Calculated properties

With r2SCAN, we obtain for CrRh3 (Pm-3m) a largest atomic moment of 2.85 μB, a magnetisation of 0.00 T, a size of the spin polarisation at Fermi level of 0.00 % and a lead of parallel spins over the best other order of -41 meV per magnetic atom.

With r²SCAN+rVV10, we obtain for YAl (Cmcm) (remark: the magnetic order is undecided) a largest atomic moment of 0.16 μB, a magnetisation of 0.10 T and a size of the spin polarisation at Fermi level of 22 %.

With r2SCAN, we obtain for Fe3Pd4 (I4/mmm) a largest atomic moment of 3.42 μB, a magnetisation of 1.28 T, a size of the spin polarisation at Fermi level of 61 % and a lead of parallel spins over the best other order of 7 meV per magnetic atom.

With r2SCAN, we obtain for Fe4Ni3 (P-1) a largest atomic moment of 2.93 μB, a magnetisation of 1.97 T, a size of the spin polarisation at Fermi level of 60 % and a lead of parallel spins over the best other order of 53 meV per magnetic atom.

Calculations on ZnNiSi2O6 (C2/c) with r²SCAN+U yield a largest atomic moment of 1.72 μB, a magnetisation of 0.00 T and a lead of parallel spins over the best other order of -1 meV per magnetic atom.

With r2SCAN, we obtain for Ag24FeP23S24 (Cm) a largest atomic moment of 2.75 μB, a magnetisation of 0.00 T and a lead of parallel spins over the best other order of -8 meV per magnetic atom.

With r2SCAN, we obtain for Fe11Si5 (Pm-3m) (remark: the magnetic order is undecided) a largest atomic moment of 2.81 μB, a magnetisation of 1.09 T, a size of the spin polarisation at Fermi level of 39 % and a lead of parallel spins over the best other order of 14 meV per magnetic atom.

With r²SCAN+rVV10, we obtain for Sr2CuF6 (Cmce) (remark: the magnetic order is undecided) a largest atomic moment of 0.76 μB, a magnetisation of 0.09 T and a lead of parallel spins over the best other order of 0.0 meV per magnetic atom.